PdCu3Au in Cm / EAM (force field) / VRH shear modulus G: 28.16 GPa / E_Hill: 78.69 GPa / Γ-point frequency of the computational cell's topmost phonon branch: 207.5 cm^-1 / enthalpy of mixing ΔH_mix from the I4/m end members PdCu₄ and PdAu₄: -63.40 meV per atom / Hill-averaged Poisson ratio: 0.397 / aggregate compressional wave velocity V_P: 3.703 km s⁻¹
silver cadmium oxide Ag₂CdO₄ in I4₁/a / MACE-MPA-0 (machine-learned potential) / VRH shear modulus G: 35.29 GPa / E_Hill: 94.03 GPa / c11: 151.1 GPa / c12: 68.75 GPa / c13: 62.22 GPa / c33: 152.1 GPa
magnesium scandium molybdenum oxide MgScMoO₄ in Imma / PET-OMat-S (machine-learned potential) (remark: doubtful: it relaxed to a cell whose proportions differ from the given one's by over 8%) / VRH shear modulus G: 52.29 GPa / E_Hill: 139.6 GPa / Hill-averaged Poisson ratio: 0.335
CuSn4 in P4/nbm / PET-OMat-S (machine-learned potential) / VRH shear modulus G: 16.67 GPa / E_Hill: 44.56 GPa / c11: 79.46 GPa / c12: 25.93 GPa / c13: 34.60 GPa / c33: 60.49 GPa
WMo₂Ge₄Si₂ in Fmm2 / MACE-MPA-0 (machine-learned potential) / VRH shear modulus G: 144.5 GPa / E_Hill: 342.1 GPa / Hill-averaged Poisson ratio: 0.184 / aggregate compressional wave velocity V_P: 6.453 km s⁻¹ / polycrystalline transverse sound velocity: 4.017 km s⁻¹ / Debye temperature (elastic): 535.8 K
ordered In₀.₅Ga₀.₅As in Cmmm / PBEsol / VRH shear modulus G: 21.81 GPa / E_Hill: 57.68 GPa / Hill-averaged Poisson ratio: 0.322 / empirical-model Hv: 3.294 GPa / aggregate compressional wave velocity V_P: 4.002 km s⁻¹ / polycrystalline transverse sound velocity: 2.049 km s⁻¹
SrS2O6 in R3 / rVV10 / VRH shear modulus G: 4.37 GPa / E_Hill: 11.49 GPa / c11: 29.92 GPa / c12: 19.10 GPa / c13: -1.38 GPa
Sr2CdTeO6 in C2/m / PBEsol / VRH shear modulus G: 35.02 GPa / E_Hill: 95.96 GPa / Hill-averaged Poisson ratio: 0.370 / aggregate compressional wave velocity V_P: 5.232 km s⁻¹ / polycrystalline transverse sound velocity: 2.376 km s⁻¹
Ge₂SbTe₄ in C2/m / PET-OMat-S (machine-learned potential) / VRH shear modulus G: 11.35 GPa / E_Hill: 30.01 GPa / Hill-averaged Poisson ratio: 0.323 / aggregate compressional wave velocity V_P: 2.723 km s⁻¹ / polycrystalline transverse sound velocity: 1.394 km s⁻¹ / Debye temperature (elastic): 147.1 K
titanium chromium phosphide TiCr₆P₄ in P6̄m2 / PET-OMat-S (machine-learned potential) / VRH shear modulus G: 88.65 GPa / E_Hill: 229.2 GPa / c11: 299.0 GPa / c12: 173.1 GPa / c13: 124.7 GPa / c33: 242.3 GPa
intermetallic Fe₂PtAu in P4/mmm / EAM (force field) / VRH shear modulus G: 53.93 GPa / E_Hill: 147.3 GPa / c11: 285.1 GPa / c12: 116.9 GPa / c13: 159.8 GPa / c33: 207.1 GPa
intermetallic MnCo₄ in I4/m / PET-OMat-S (machine-learned potential) / VRH shear modulus G: 90.82 GPa / E_Hill: 206.1 GPa / c11: 188.0 GPa / c12: 21.24 GPa / c13: 66.62 GPa / c33: 161.6 GPa